Calculated properties

Compound & Symmetry & System & Theory & Result \\
\hline
WCrB & Pnma & neutral W vacancy, 24-atom cell & HSE12 & DOS within ~0.4 eV of E_F 0.326 states/eV per atom \\
Ti2TaAl9 & Fmmm, orthorhombic & - & DFT (PBEsol) & DOS within ~0.4 eV of E_F 0.357 states/eV per atom \\
TaW2 & P63/mmc, hexagonal & - & r2SCAN+SOC & DOS within ~0.4 eV of E_F 0.732 states/eV per atom \\
HfNiGa & P-62m, hexagonal & - & hybrid DFT (HSE06) & DOS within ~0.4 eV of E_F 0.259 states/eV per atom \\
MnPdNi4 & P-1, triclinic & - & HSEsol & DOS within ~0.4 eV of E_F 0.318 states/eV per atom; spin polarization around the Fermi energy -35.59 %; largest on-site spin moment 3.972 Bohr magnetons \\
Sc6Al2N & Fm-3m, cubic & neutral H(i), 36-atom supercell & hybrid DFT (HSE06) & DOS within ~0.4 eV of E_F 0.689 states/eV per atom \\
alpha-magnesium silver antimonide & - & Bi(Sb), 1 out of 8 & hybrid DFT (HSE06) & DOS within ~0.4 eV of E_F 0.067 states/eV per atom \\
Ta2WMoSe8 & P-6m2 & Cl substituting for Se (site 2 of 4), 1 in 32 & DFT (r2SCAN) & DOS within ~0.4 eV of E_F 0.375 states/eV per atom \\